Computed values

Crystal  Space group  System  Theory  Remark  Work function Φ [eV]
LaFe<sub>2</sub>PN (100)  Cmcm  7.5 Å thick layer  DFT-PBEsol  -  3.7
Co<sub>2</sub>AlSi (110)  Fm-3m  3.9 Å thick layer  DFT (r2SCAN)  doubtful  4.8
HfPd<sub>2</sub>Ag (110)  P4/mmm  12.0 Å thick layer  DFT-PBEsol  -  4.5
TiPt<sub>2</sub> (010)  Immm  5.7 Å thick layer  DFT-PBEsol  -  4.5